Computed values

- Li3CeU2S6 (C2/m): r²SCAN resistivity–mean free path product along the worst axis 471 ×10⁻¹⁶ Ω m², spin polarisation of the current 100 %
- Ba3Pt3Zn2 (Cmcm): r²SCAN absorption cross section per particle volume (C_abs/V) for a small sphere immersed in water, 400 to 700 nm 19 μm²/μm³, absorption cross section per particle volume (C_abs/V) for a small sphere immersed in water, 700 to 1350 nm 7.5 μm²/μm³